[r2SCAN] Li3Nd2LuSe4S2 in P-3m1: formation energy from the elements = -1.9 eV atom⁻¹
[r2SCAN+rVV10] Cu3BrCl2 in I4/mmm: formation energy from the elements = -0.4 eV atom⁻¹
[r2SCAN] KAgTe in P4/nmm: formation energy from the elements = -0.7 eV atom⁻¹
[r2SCAN+rVV10] La4C2I5 in Immm: formation energy from the elements = -1.4 eV atom⁻¹